When a neutral Fe vacancy in NaFeAs (space group P4/nmm) (24-atom cell, from the pure elements) is calculated with PBEsol, the formation energy is 0.78 eV.
We ran MACE-MPA-0 (machine-learned potential) on Fe incorporated on the In sublattice in rhombohedral InAs (indium arsenide) (space group R-3m) ((111)-oriented, in-plane biaxial strain of +0.8%, 1 of 16 sites doped) and found that its energy of substitution is 0.12 eV.
When the (111) facet of L12 Mg3Sn (thickness t = 10.3 Å) is calculated with PBEsol, the WF is 3.77 eV.
We ran optB86b-vdW on a neutral N interstitial in rock-salt TiN (54-atom supercell) and found that its average DOS within approximately ±0.4 eV of the Fermi level is 0.384 states/eV per atom.
We ran HSE06 on monoclinic In3Ga2AlN6 (indium gallium aluminum nitride) (space group Cm) and found that its computed largest eigenvalue gap in the neighborhood of the Fermi level is 1.801 eV and its computed E_gap (HOMO-LUMO) is 1.801 eV.
When a 2D form of rhombohedral Sn2GeSe6 (space group R-3) (3 layers thick) is calculated with PBE+D3(BJ), the cleavage energy Ecl is 0.39 J/m².
When the (010) surface of HfWO4 (space group Cmmm) (6.9 Å film) is calculated with PBEsol, the WF is 3.83 eV.
We ran rev-vdW-DF2 on the (010) facet of β-FeB (space group Pnma) (thickness t = 8.8 Å) and found that its average DOS within approximately ±0.2 eV of the Fermi level is 0.873 states/eV per atom, its spin polarization near EF is -62.19 % and its largest local magnetic moment (spin contribution) is 1.570 Bohr magnetons.